gas-phase ion-pair formation e⁻ + n-C3F7OCH3 → n-C3F7⁻ + OCH3⁺ (rearranged) + e⁻, parent molecule: heptafluoropropyl methyl ether by PBE0-D3(BJ)//ωB97X-D3(BJ) (remark: not checked against measurements) -> thermochemical onset at 0 K 9.63 eV
amorphous indium gallium oxide with an atomic In:Ga ratio of 1:5, O atom (bonded to 3 In and 1 Ga; 2.87 Å from the defect) at an O vacancy (charge 0; the missing O was bonded to 2 In and 2 Ga; nearest metals In at 2.0 Å, In at 2.0 Å, Ga at 2.1 Å, Ga at 2.5 Å and Ga at 3.1 Å) by DFT-r2SCAN (remark: such values missed their lab check; a learned potential made the glass) -> ¹⁷O quadrupole coupling C_Q (eQV_zz/h) 2.51 MHz, quadrupolar asymmetry parameter ηQ 0.46